Calculated properties

- V solute at the Σ19 (116)/[1-10] symmetrical tilt grain boundary of bcc Mo, substituting for Mo 1.9 Å from the boundary plane, one solute atom per 0.61 nm²: r2SCAN meta-GGA (remark: this method missed its lab check) solute binding energy relative to a substitutional site in bulk Mo, negative if bound 0.03 eV